Calculated properties

formula  space group  case  method  remark  formation energy per atom [eV atom⁻¹]  expt.
ordered Ge2.5Si0.5N4  F-43m  -  revPBE+D3(BJ)  doubtful: it includes the strain energy of another functional's geometry  -0.19  -
WSTe  R3m  -  LDA  doubtful: it includes the strain energy of another functional's geometry  -0.47  -
SnTiPb2O6  Amm2  -  PBE  -  -1.85  -
tetragonal SrC2  I4/mmm  -  PBE  -  -0.06  formation enthalpy -18 kcal/mol, or -0.26 eV/atom (298 K)
ZnHgSSe  P3m1  -  MACE-MPA-0+D3(BJ) (machine-learned potential)  -  -0.46  -
palladium thiophosphate (Pd3P2S8)  P-3m1  2D sheet, 1 layer  PBE+D3(BJ)  -  -0.28  -
BiSc3O4Se2  Amm2  -  PBE  -  -2.35  -
ordered Hg0.75Zn0.25Se0.5Te0.25S0.25  Pm  -  PBEsol  -  -0.24  -
TiZrCN  P4/mmm  -  r²SCAN  -  -1.44  -
VLi6Cl8 Suzuki phase  -  -  LDA  -  -1.87  -
Sc2GaN3  P-3m1  -  PBE  -  -1.26  -
Sn6AgCuAu4  P3m1  -  r²SCAN  -  -0.08  -
CoNi2Al2  Imm2  -  SevenNet-0 (machine-learned potential)  doubtful: it relaxed to a cell whose proportions differ from the given one's by over 8%  -0.32  -
TiWTe3Se  -  2D sheet  WC  -  -0.40  -
NbTaO5  P2/m  -  PBEsol  -  -2.73  -
ordered Ta0.5Nb0.5N  Amm2  -  r²SCAN+rVV10  doubtful: it includes the strain energy of another functional's geometry  -1.39  -
ZrTiGe2O8  Immm  -  revPBE  doubtful: it includes the strain energy of another functional's geometry  -2.17  -
Sr2HfRuO6  P4/mmm  -  MACE-MPA-0 (machine-learned potential)  -  -2.71  -
SnSi5C6  P3m1  -  PBE  -  0.00  -
Ti2S3O  Amm2  -  PBE  doubtful: it includes the strain energy of another functional's geometry  -1.59  -
In3AlGaN2As3  Cm  -  LDA  -  -0.27  -
SnGe2Bi3Sb3Se12  -  2D sheet  revPBE  doubtful: it includes the strain energy of another functional's geometry  -0.26  -
CaSrNa5P3  I-4m2  -  PBE  -  -0.55  -
rock-salt ScN  Fm-3m  -  LAK  doubtful: it includes the strain energy of another functional's geometry  -2.11  formation enthalpy -75 kcal/mol (298 K)
ordered PbS0.5Se0.5  R-3m  -  PET-OMat-S (machine-learned potential)  -  -0.56  -
Ca3P2O8  R-3m  -  MACE-MPA-0+D3(BJ) (machine-learned potential)  -  -3.14  Ca3P2O8 (phase not stated): formation enthalpy -3.2853 eV/atom (single crystal, 298 K)
AlInSe3  R32  -  PBEsol  -  -0.63  -
ordered MgAl0.75In0.25  R-3m  -  PET-MAD-S 1.6 (machine-learned potential)  -  0.02  -
InYBa2Se5  Cmc21  -  PET-MAD-S 1.6 (machine-learned potential)  -  -1.95  -
RuGeS  Pmn21  -  r²SCAN  -  -0.49  -
AlIn2BO6  R32  -  PBE  -  -1.99  -
SnZrGeSiO8  Pm  -  SevenNet-0 (machine-learned potential)  -  -2.23  -